Computed values

CuAuBrI (space group Pmm2, No. 25) by PET-OMat-S (machine-learned potential) => V/N 29 A^3/atom
GaBP<sub>2</sub> (space group P-4m2, No. 115), ordering with Pmm2 symmetry, 67% of pairs unlike by PBE => V/N 16 A^3/atom
Ag<sub>6</sub>InBi (space group Pmm2, No. 25) by PBE+D3 => theoretical band gap 0.0 eV
Sc<sub>3</sub>AlO<sub>6</sub> (space group Cm, No. 8) by MACE-MPA-0+D3(BJ) (machine-learned potential) (remark: without LO-TO splitting) => highest optical phonon frequency at Γ 693 cm⁻¹